{"formula": "SrSn2F6", "sg": "No. 15", "xc": "r2SCAN meta-GGA", "hole mass (at 16° from the normal to the ab plane) [m_e]": 1.6, "hole mass (at 16° from a) [m_e]": 3.5, "hole mass (along b) [m_e]": 8.8}
{"formula": "PbAl2Ti2O8", "sg": "No. 147", "xc": "r2SCAN meta-GGA", "hole mass (in the ab plane) [m_e]": 8.5, "hole mass (along c) [m_e]": 6.0}
{"formula": "KMgSb", "sg": "P4/nmm", "xc": "r2SCAN+rVV10", "hole mass (in the ab plane) [m_e]": 0.41}
{"formula": "FrPbAs", "sg": "No. 160", "xc": "r2SCAN+rVV10", "hole mass (in the ab plane) [m_e]": 0.43, "hole mass (along c) [m_e]": 0.31}
{"formula": "SrAl2Se4", "sg": "No. 66", "xc": "r2SCAN+rVV10", "hole mass (along b) [m_e]": 0.51, "hole mass (along c) [m_e]": 1.2, "hole mass (along a) [m_e]": 1.3}
{"formula": "Ag2CdGeS4", "sg": "No. 121", "xc": "r2SCAN meta-GGA", "hole mass (in the ab plane) [m_e]": 1.1, "hole mass (along c) [m_e]": 1.0}
{"formula": "C4H12O3Si", "sg": "No. 14", "xc": "r2SCAN+rVV10", "hole mass (at 4° from the normal to the ab plane) [m_e]": 7.2, "hole mass (along b) [m_e]": 11, "hole mass (at 4° from a) [m_e]": 20}
{"formula": "PaIBr6", "sg": "No. 12", "xc": "r2SCAN+rVV10", "hole mass (along b) [m_e]": 3.3, "hole mass (at 5° from the normal to the ab plane) [m_e]": 3.8, "hole mass (at 5° from a) [m_e]": 16}
{"formula": "Na4SmTm3Te8", "sg": "R-3m", "xc": "r2SCAN+rVV10", "hole mass (in the ab plane) [m_e]": 0.36, "hole mass (along c) [m_e]": 2.5}
{"formula": "SrCaMgSbAs", "sg": "Cmc21", "xc": "r2SCAN+rVV10", "hole mass (along b) [m_e]": 0.31, "hole mass (along a) [m_e]": 0.86, "hole mass (along c) [m_e]": 1.1}
{"formula": "Mn2Cm3Sb3O14", "sg": "No. 166", "xc": "r2SCAN+U", "hole mass (in the ab plane) [m_e]": 10, "hole mass (along c) [m_e]": 8.9}
{"formula": "wurtsalt ZnZrN2", "sg": "P3m1", "xc": "r2SCAN meta-GGA", "hole mass (in the ab plane) [m_e]": 0.46, "hole mass (along c) [m_e]": 1.6}